crystal  symmetry  case  theory  remark  result
K2AsHF6  P1  neutral F vacancy (site 2 of 6), 30-atom cell  N12  -  total spin magnetic moment of the cell 1 Bohr magnetons; largest local magnetic moment (spin contribution) 0.414 Bohr magnetons
GaIn₃P₃As  P3m1  V_As[0], 32-atom cell  HSE06  doubtful  total spin magnetic moment of the cell 0.500 Bohr magnetons; largest local magnetic moment (spin contribution) 0.064 Bohr magnetons
calcium ruthenium oxide (Ca₂Ru₃O₈)  P1  Ir_Ru (site 2 of 3), 1 in 6  r2SCAN  -  total spin magnetic moment of the cell 5 Bohr magnetons; largest local magnetic moment (spin contribution) 1.296 Bohr magnetons
monoclinic Sr₂SiO₄  -  K_Sr (8-fold site), 1 in 8  r2SCAN  -  total spin magnetic moment of the cell 0.997 Bohr magnetons; largest local magnetic moment (spin contribution) 0.381 Bohr magnetons
Li2AgMnCl6  P1  neutral Cl interstitial, 30-atom cell  PBEsol  -  total spin magnetic moment of the cell 11 Bohr magnetons; largest local magnetic moment (spin contribution) 3.541 Bohr magnetons
stannite SnCdCu₂Se₄  -  W_Sn, 1 in 4  r2SCAN+D3(BJ)-ATM  -  total spin magnetic moment of the cell 1.926 Bohr magnetons; largest local magnetic moment (spin contribution) 1.215 Bohr magnetons
β-GaSe  -  Ti_Ga, 1 in 16  r2SCAN+D3(BJ)  -  total spin magnetic moment of the cell 1 Bohr magnetons; largest local magnetic moment (spin contribution) 0.787 Bohr magnetons
vacancy-ordered double perovskite TiK₂Cl₆  Fm3̄m  Ba_K, 1 in 8  LDA  -  total spin magnetic moment of the cell 1 Bohr magnetons; largest local magnetic moment (spin contribution) 0.231 Bohr magnetons
K₄HClBr₂  P2/m  O_Cl, 1 in 4  rMS-RPBEl  -  total spin magnetic moment of the cell 1 Bohr magnetons
tantalum oxide (Ta₂O₅)  Pmmn  Zr_Ta, 12.5% Zr  r2SCAN  doubtful: the moment doesn't fit the electron count, so bands are partly filled on this k-mesh  total spin magnetic moment of the cell 0.752 Bohr magnetons; largest local magnetic moment (spin contribution) 0.173 Bohr magnetons
rubidium palladium oxide (Rb₂PdO₂)  Cmc2₁  Ba_Rb (4-fold site), 1 in 12  r2SCAN  -  total spin magnetic moment of the cell 1 Bohr magnetons; largest local magnetic moment (spin contribution) 0.326 Bohr magnetons
gadolinium vanadium oxide (GdVO₄)  I4₁/amd  Cl_O, 1 in 24  PBEsol  -  total spin magnetic moment of the cell 43 Bohr magnetons; largest local magnetic moment (spin contribution) 6.880 Bohr magnetons